Calculated properties

PBEsol run on (101) surface of α-cristobalite SiO2 with 4.9 Q³ silanols/nm², band of the bend of OH bonded to Hf and Si (mixed with the Si-O stretch of O bonded to Hf and Si; one mode per cell) at the reacting site before the step O-HfCl(OH)2* + H2O → O-Hf(OH)3* + HCl (earlier: HfCl4 binds at O-H and loses Cl as HCl, then H2O replaces the grafted group's Cl with OH, releasing HCl (twice)), A_cell = 1.6 nm² (remark: not checked against measurements; rough, from few k-points) finished: in-plane IR intensity per cell (x + y) = 380 km/mol